DFT results

We ran r2SCAN+rVV10 on rescaled rev-vdW-DF2 geometries on one H atom filling a single Si vacancy in the uppermost plane of the Co/Si-terminated CoSi (100) facet (H sits at the side of the vacancy, whose formation is included) (remark: the same calculation in rev-vdW-DF2 missed its lab check on pure metals; the slab may have a lower magnetic state; the clean slab may be magnetic; run without spin, though it may be magnetic) and found that its substitution energy (H taken from gaseous ½ H2, Si returned to solid Si) is 1.78 eV. We ran PBE0-D3(BJ) on the gas-phase reaction SnI4 + HF → SnFI3 + HI and found that its magnitude of the transition state's imaginary frequency is 539 cm-1, its F-H distance in the transition state (breaking bond) is 1.218 Å, its Sn-I distance in the transition state (breaking bond) is 3.295 Å, its I-H distance in the transition state (forming bond) is 1.825 Å and its Sn-F distance in the transition state (forming bond) is 2.066 Å. We ran GGA-PBEsol on Pt 3-mer on clean Si(100) reconstructed p(2×2) with buckled dimers (lowest-energy isomer located, incl. any surface reaction) (remark: the same calculation in r2SCAN+rVV10 missed its lab check; it reacts with the surface, and a lower structure may well be missing; the program warned about an electronic state) and found that its binding energy per atom against free atoms (positive if bound) is 6.95 eV. When manganese diffusion via vacancies in tetragonal Ti$_{2}$N (dititanium nitride) (space group P4$_{2}$/mnm) (substitutional on the Ti site, paired with V_Ti) is calculated with RPBE on r2SCAN geometries, the magnetic moment of Mn (at the transition state) is 2.25 μB. We ran harmonic transition-state theory on RPBE//rev-vdW-DF2 on CH$_{2}$C(O)CHCC* dissociation into CH$_{2}$CCHCC* + O* on ScSi(010) (Sc/Si termination, c < a < b setting) (remark: the program warned about an electronic state) and found that its log10 of the backward rate constant in s⁻¹ (300 °C, per site at unit coverages) is -1.8. When Al-doped rutile TiO$_{2}$ with 2 Al replacing Ti and 1 O vacancy per 16 formula units (lowest arrangement found, (100) film at -2% biaxial strain, space group Cm, the ideal rutile cell's axes, single domain at 0 K and fixed strain) is calculated with DFT-LDA (remark: the same calculation in r2SCAN+rVV10 missed its lab check; the rutile cell can't hold a distortion that may lower it; undoped rutile TiO2 comes out much too soft), the lowest principal static permittivity is 49.4, the middle principal static permittivity is 80.5 and the highest principal static permittivity is 154. We ran RPBE//rev-vdW-DF2 on the reaction Ni(iPr-amd)2* + H* → Ni(iPr-amd)* + HiPr-amd* on Al/Ni-terminated NiAl(110) (HiPr-amd: N,N'-diisopropylacetamidine, iPr-amd: N,N'-diisopropylacetamidinate) (remark: the saddle is only one stage's, and another may be higher; DFT didn't follow the whole path) and found that its activation barrier from the separately adsorbed reactants is 0.60 eV. When F-doped rutile TiO$_{2}$ with 4 F replacing O and 1 Ti vacancy per 8 formula units (lowest-energy config. found, stress = 0, SG C2/m, ideal rutile axes a ≤ b) is calculated with r2SCAN+rVV10 (remark: not checked against measurements), the lattice constant a is 4.607 Å, the lattice constant b is 4.607 Å, the lattice constant c is 2.956 Å, the volume per formula unit is 31.37 Å³ and the largest deviation of a cell angle from 90° is 0.4 degrees. We ran r2SCAN+rVV10//rev-vdW-DF2 on the N(CH$_{3}$)$_{2}$ adsorbate on a tetragonal MoSi$_{2}$(112) slab with Si termination and a pre-existing Si adlayer of 14.5 atoms/nm² (periodic surface cell of 1.65 square nanometres) (remark: the same calculation in rev-vdW-DF2 missed its lab check on clean surfaces; the surface itself rearranges; the search may have missed a lower arrangement of the layer) and found that its formation energy (against CH4(g), NH3(g) and H2(g)) is 0.70 eV. When Hf$_{0.5}$Zr$_{0.5}$O$_{2}$:Gd (Pca2₁, 6.25% cation-site substitution, 1.56% of O sites vacant for charge balance) ((001) thin film under +1% biaxial strain, one quasirandom Hf$_{15}$Zr$_{15}$Gd$_{2}$O$_{63}$ supercell) is calculated with HSE06 on r2SCAN+rVV10 geometries (remark: not checked against measurements; 4f levels left out), the computed band gap (counting any defect levels) is 4.86 eV. When a Ge atom (bonded to 4 O at 1.72 to 1.74 Å; 5.6 Å into the amorphous GeO2 from the interface) in a stack of GeO$_{2}$-covered Ge(110) is calculated with HSE06 ΔSCF (remark: atoms' shifts narrowly missed their lab check; one small model of the interface; includes this model's interface dipole), the core-level Ge 2p binding-energy shift (relative to the mean line inside the Ge) is 2.12 eV. When the gas-phase pre-insertion complex of TaI$_{5}$ and SiF$_{2}$ leading to Ta(SiF$_{2}$I)I$_{4}$ (singlet state) is calculated with ωB97X-D3(BJ), the entropy at 298 K and 1 bar relative to the separated reactants is -159.7 J/(mol K), the Ta-F distance (additional bond between the two reactants) is 2.22 Å, the Ta-F Mayer bond order (additional bond between the two reactants) is 0.30 and the total Hirshfeld charge on the first reactant's atoms is 0.09 e.